First-principles data

We ran r²SCAN with spin–orbit coupling + Boltzmann transport on A15 Mo3Al (remark: the same calculation in r2SCAN missed its lab check) and found that its carrier mean free path of the electrons at 295 K, as the ρλ product over the electron-phonon resistivity is 6.67 nm and its λe (current-weighted, T = 295 K) is 7.19 nm.

When S-phase Al2CuMg is calculated with r²SCAN + Boltzmann transport (remark: this method missed its lab check), the λa at 295 K, electron mean free path from (ρλ)_a/ρph,a is 20.2 nm, the b-axis electron mean free path at 295 K, ρλ/ρph is 18.2 nm, the c-axis electron mean free path at 295 K, ρλ/ρph is 20.2 nm, the λe along a (current-weighted, T = 295 K) is 22.4 nm, the current-weighted electron mean free path along the b axis at 295 K is 20.1 nm and the current-weighted average electronic mean free path in the c direction at 295 K is 22.4 nm.